B1 NaCl was studied in r2SCAN, where its mean Bader basin volume V_Bader of Na equals 9.1 Å3 and its mean Bader basin volume V_Bader of Cl equals 35.0 Å3.

Within r2SCAN, NiDySb2 (space group P4/nmm, tetragonal) is found to have a PDOS(E_F) of dysprosium 5d orbitals per eV per atom of Dy of 0.51, a PDOS(E_F) of nickel 3d orbitals per eV per atom of Ni of 0.78, a PDOS(E_F) of antimony 5s orbitals per eV per atom of Sb of 0.031 and a PDOS(E_F) of antimony 5p orbitals per eV per atom of Sb of 0.37.